Simulation summary

Formula	Symmetry	Case	Method	Remark	Result
tetragonal PdSrTe	No. 109	-	r2SCAN+rVV10	doubtful: the gap is so narrow that the bands may be inverted	harmonic average of the effective mass of holes over crystal directions 0.400 m0
rhombohedral Co₈V₅	No. 166	-	BEEF-vdW	doubtful: it includes the strain energy of another functional's geometry	enthalpy of formation 0.0 eV atom⁻¹
IrCo4Ag3	P3m1	(11-20) surface, 4.0 Å film	BLYP	-	electronic DOS in a window of about ±0.2 eV centered on the Fermi energy 1.002 states/eV per atom; largest local spin magnetic moment μ_spin 1.951 μB
tetragonal RhCuLaGe₂	No. 119	(100) slab, 8.4 Å thick film	HSE03	-	calculated bandgap energy 0.0 eV
tetragonal GaCuPt₂Sr	No. 119	(100) slab, 8.3 Å thick film	r2SCAN	-	γ_surf 1.1 J/m2
monoclinic SnNaF₂Br	No. 11	(010) slab, 4.0 Å thick film	HSE06	-	calculated lowest direct band-gap energy E_dir 5.063 eV
orthorhombic PdLa₃	No. 63	(110) slab, 7.3 Å thick film	PBEsol	-	electronic DOS in a window of about ±0.4 eV centered on the Fermi energy 1.482 states/eV per atom
orthorhombic Cu₅CsSe₃	No. 51	(100) slab, 14.9 Å thick film	r2SCAN	-	E_vac − E_VBM 4.2 eV